We ran optB88-vdW//rev-vdW-DF2 on an adlayer of SiH3 on Si-terminated TiSi(210) (axes b < c < a) (0.97 nm² cell) (remark: not checked against measurements) and found that its E_form per adsorbate (mean, 8.2 nm⁻², reference states SiH4(g), H2(g)) is -0.34 eV.
When atomic Cl adlayer on Si/Ti-terminated Ti5Si3(0001) (supercell area of 1.44 nm²) is calculated with r²SCAN+rVV10//rev-vdW-DF2 (remark: not checked against measurements; the surface itself rearranges; at best metastable in rev-vdW-DF2; run without spin, with rev-vdW-DF2's change with spin added; the program warned about an electronic state; may be far too high, as forms that rebuild the surface were set aside), the integral formation energy per adsorbate at 12.5 nm⁻², referred to gaseous Cl2 is -1.92 eV.
When Si adlayer on the Ru(10-15) surface (supercell area of 1.35 nm²) is calculated with RPBE//rev-vdW-DF2, the E_form per adsorbate (mean, 14.8 nm⁻², reference states SiH4(g), H2(g)) is -0.94 eV.
We ran rev-vdW-DF2 on the (110) facet of CoAl, Al/Co-terminated, with adsorbed C2H5 (supercell area of 0.91 nm²) (remark: not checked against measurements) and found that its E_form per adsorbate (mean, 1.1 nm⁻², reference states CH4(g), H2(g)) is 0.94 eV, its E_form per adsorbate (mean, 2.2 nm⁻², reference states CH4(g), H2(g)) is 0.94 eV, its E_form per adsorbate (mean, 3.3 nm⁻², reference states CH4(g), H2(g)) is 0.97 eV, its E_form per adsorbate (mean, 4.4 nm⁻², reference states CH4(g), H2(g)) is 0.98 eV, its E_form per adsorbate (mean, 5.5 nm⁻², reference states CH4(g), H2(g)) is 1.13 eV and its E_form per adsorbate (mean, 6.6 nm⁻², reference states CH4(g), H2(g)) is 1.23 eV.
We ran r²SCAN+rVV10//rev-vdW-DF2 on an adsorbed layer of SiH3 on Si-terminated Mo5Si3(110) (supercell area of 1.01 nm²) (remark: not checked against measurements) and found that its E_form per adsorbate (mean, 8.0 nm⁻², reference states SiH4(g), H2(g)) is -0.54 eV and its E_form per adsorbate (mean, 9.0 nm⁻², reference states SiH4(g), H2(g)) is -0.38 eV.
When an adlayer of acac on Si-terminated NiSi2(111) (1.54 nm² cell, acac: acetylacetonate) is calculated with r²SCAN+rVV10//rev-vdW-DF2 (remark: not checked against measurements; lies above a mixture of thinner and denser layers in rev-vdW-DF2), the Ē_f per adsorbate (θ = 3.3 nm⁻², zero of energy: CH4(g), H2O(g), H2(g)) is 4.89 eV.
When Mo adatom overlayer on Si-terminated MoSi2(112) (tetragonal phase) (supercell area of 1.24 nm²) is calculated with RPBE//rev-vdW-DF2 (remark: not checked against measurements), the mean energy of formation per adsorbate from Mo(s) at 0.8 per nm² is 0.48 eV, the mean energy of formation per adsorbate from Mo(s) at 3.2 per nm² is 0.41 eV, the mean energy of formation per adsorbate from Mo(s) at 4.8 per nm² is 0.38 eV, the mean energy of formation per adsorbate from Mo(s) at 6.5 per nm² is 0.44 eV, the mean energy of formation per adsorbate from Mo(s) at 17.7 per nm² is 0.52 eV and the mean energy of formation per adsorbate from Mo(s) at 19.4 per nm² is 0.54 eV.
We ran r²SCAN+rVV10//rev-vdW-DF2 on O adlayer on the Ni(111) surface (supercell area of 0.85 nm²) (remark: not checked against measurements; the surface itself rearranges) and found that its integral formation energy per adsorbate at 14.2 nm⁻², referred to gaseous O2 is -1.81 eV.
When BH overlayer on Ir(211) (supercell area of 1.09 nm²) is calculated with RPBE//rev-vdW-DF2, the E_form per adsorbate (mean, 0.9 nm⁻², reference states BH3(g), H2(g)) is -2.18 eV, the E_form per adsorbate (mean, 5.5 nm⁻², reference states BH3(g), H2(g)) is -1.98 eV, the E_form per adsorbate (mean, 9.1 nm⁻², reference states BH3(g), H2(g)) is -1.81 eV, the E_form per adsorbate (mean, 11.0 nm⁻², reference states BH3(g), H2(g)) is -1.75 eV, the E_form per adsorbate (mean, 16.4 nm⁻², reference states BH3(g), H2(g)) is -1.59 eV and the E_form per adsorbate (mean, 18.3 nm⁻², reference states BH3(g), H2(g)) is -1.49 eV.
We ran rev-vdW-DF2 on an adsorbed layer of OH on Si-terminated CoSi2(111) (supercell area of 1.12 nm²) (remark: not checked against measurements; the surface itself rearranges) and found that its E_form per adsorbate (mean, 13.5 nm⁻², reference states H2O(g), H2(g)) is -1.07 eV.
When NH adlayer/ε-TaN(10-11) (N-terminated) (supercell area of 1.12 nm²) is calculated with RPBE//rev-vdW-DF2 (remark: not checked against measurements; the surface itself rearranges; a forced packing, past saturation; lies above a mixture of thinner and denser layers in rev-vdW-DF2), the E_form per adsorbate (mean, 14.3 nm⁻², reference states NH3(g), H2(g)) is 0.84 eV.
When CH3O overlayer on Mo(110) (supercell area of 1.12 nm²) is calculated with r²SCAN+rVV10//rev-vdW-DF2 (remark: the surface itself rearranges; at best metastable in rev-vdW-DF2; a forced packing, past saturation), the Ē_f per adsorbate (θ = 13.4 nm⁻², zero of energy: CH4(g), H2O(g), H2(g)) is 0.73 eV.